At the HSE06 level, an O self-interstitial adjacent to Ti on the In site in c-indium(III) oxide (charge 0, spin 1/2, on the In site with 6 O at a mean 2.19 Å, about C1 symmetry, nucleus: In with 6 O at 2.13 to 2.21 Å, 2.15 Å from the atom with the most spin) (remark: this charge is never the stable one; the isotropic part lacks core polarization) shows a ¹¹⁵In isotropic hyperfine constant of -49.7 MHz and a ¹¹⁵In dipolar hyperfine coupling T (A∥ = A_iso + 2T) of -1.50 MHz. At the PBEsol on HSE06 geometries level, an In monovacancy in InP (indium(III) phosphide) (charge -1, spin 1, about C2v symmetry, nucleus: In with 4 P at 2.53 to 2.59 Å, 4.86 Å from the atom with the most spin, mean of 4 alike) (remark: a lower, rearranged state exists; the ground state is unsure; the isotropic part lacks core polarization) shows a ¹¹⁵In isotropic hyperfine constant of 11.3 MHz and a ¹¹⁵In dipolar hyperfine coupling T (A∥ = A_iso + 2T) of 2.53 MHz. At the HSE06 level, an In monovacancy adjacent to Si on the Ga site in InGaZnO₄ (IGZO) [#10] (Ga and Zn ordered in rows, charge -1, spin 1/2, on the In site with 6 O at a mean 2.19 Å, about C1 symmetry, nucleus: In with 6 O at 2.13 to 2.23 Å, 5.1 Å from the atom with the most spin) (remark: the isotropic part lacks core polarization) shows a ¹¹⁵In isotropic hyperfine constant of -6.30 MHz and a ¹¹⁵In dipolar hyperfine coupling T (A∥ = A_iso + 2T) of 0.21 MHz. At the PBEsol on HSE06 geometries level, In on Si's site next to interstitial Fe in diamond cubic Si [Fd-3m] (charge +1, spin 2, about Cs symmetry, nucleus: In with 4 Si at 2.50 to 2.65 Å and 1 Fe at 2.77 Å, part of the defect, 2.77 Å from the atom with the most spin) (remark: another electronic state than HSE06's; not a gapped ground state in this method; the isotropic part lacks core polarization) shows a ¹¹⁵In isotropic hyperfine constant of -2.42 MHz and a ¹¹⁵In dipolar hyperfine coupling T (A∥ = A_iso + 2T) of 14.8 MHz. At the r2SCAN on HSE06 geometries level, an O monovacancy adjacent to In on the Hf site in monoclinic hafnia (charge +2, spin 1/2, on the O site with 3 Hf at a mean 2.08 Å, about C1 symmetry, nucleus: In with 6 O at 2.09 to 2.22 Å, part of the defect, 2.2 Å from the atom with the most spin) (remark: the isotropic part lacks core polarization) shows a ¹¹⁵In isotropic hyperfine constant of -129 MHz and a ¹¹⁵In dipolar hyperfine coupling T (A∥ = A_iso + 2T) of 1.95 MHz.